First-principles data

TiSi$_{2}$ (Cmcm, No. 63), carbon trapped by the titanium vacancy, C coordinated by 3 Si and 2 Ti by r2SCAN+rVV10 on rescaled r2SCAN geometries (remark: not checked against measurements) → E$_{b}$ of interstitial C to the vacancy (no ZPE, E$_{b}$ > 0 for attraction) 0.62 eV, energy released when the vacancy captures an interstitial C atom (positive if exothermic, with r²SCAN zero-point correction) 0.61 eV
TaSi$_{2}$ (P6$_{2}$22, No. 180), carbon trapped by the silicon vacancy, C coordinated by 5 Si and 5 Ta by RPBE on rescaled r2SCAN geometries (remark: not checked against measurements) → E$_{b}$ of interstitial C to the vacancy (no ZPE, E$_{b}$ > 0 for attraction) 1.82 eV, energy released when the vacancy captures an interstitial C atom (positive if exothermic, with r²SCAN zero-point correction) 1.91 eV
NbN (P-6m2, No. 187), carbon trapped by the nitrogen vacancy, C coordinated by 6 Nb and 2 N by PBEsol on rescaled r2SCAN geometries (remark: not checked against measurements) → E$_{b}$ of interstitial C to the vacancy (no ZPE, E$_{b}$ > 0 for attraction) 7.92 eV, energy released when the vacancy captures an interstitial C atom (positive if exothermic, with r²SCAN zero-point correction) 7.95 eV
Ti$_{2}$AlN (P6$_{3}$/mmc, No. 194), carbon trapped by the aluminum vacancy, C coordinated by 3 Ti and 2 Al by PBEsol on rescaled r2SCAN geometries (remark: not checked against measurements; the lowest interstitial has a host atom off its site, which may take a high barrier to reach; in the undisturbed crystal it would dissolve less, bind to vacancies more strongly and perhaps move faster; a site further from the vacancy may bind it more) → E$_{b}$ of interstitial C to the vacancy (no ZPE, E$_{b}$ > 0 for attraction) -0.01 eV, energy released when the vacancy captures an interstitial C atom (positive if exothermic, with r²SCAN zero-point correction) 0.03 eV
TiAlN$_{2}$ (I4$_{1}$/amd, No. 141), carbon trapped by the aluminum vacancy, 1-fold N-coordinated C, matrix N moved away from the lattice positions by RPBE on rescaled r2SCAN geometries (remark: not checked against measurements; a site further from the vacancy may bind it more; the lone vacancy reconstructs, with one Ti atom moved from its own site to a site of Al) → E$_{b}$ of interstitial C to the vacancy (no ZPE, E$_{b}$ > 0 for attraction) -0.06 eV, energy released when the vacancy captures an interstitial C atom (positive if exothermic, with r²SCAN zero-point correction) -0.05 eV